Calculated properties

LiOsF₆(101̄0) surface in R3̄, rhombohedral, 4.6-Å-thick slab; HISS; largest local magnetic moment (spin contribution) 1.754 μB
Al₆PAs₅ in P4̄m2, tetragonal, point defect V_As× (site 1 of 3), 48-atom host supercell; r2SCAN meta-GGA; largest local magnetic moment (spin contribution) 0.092 μB
MoVPt2Se8 in P2, sheet, 2 layers; r2SCAN meta-GGA; largest local magnetic moment (spin contribution) 0.629 μB
LaRuSbO₆(112̄0) surface in P312, trigonal, 7.9-Å-thick slab; r2SCAN meta-GGA; largest local magnetic moment (spin contribution) 1.274 μB
VTe₂ in R3m, rhombohedral, nanosheet, 1L; rev-vdW-DF2; largest local magnetic moment (spin contribution) 0.987 μB
Na₂Li₂NpO₅(010) surface in Cm, monoclinic, 6.7-Å-thick slab; DFT (PBEsol); largest local magnetic moment (spin contribution) 0.920 μB
MnNiSTe in R3m, rhombohedral; HSE06 hybrid DFT (remark: doubtful); largest local magnetic moment (spin contribution) 4.318 μB
ZnCrAlS₄ in Imma, orthorhombic; MS-PBEl; largest local magnetic moment (spin contribution) 2.950 μB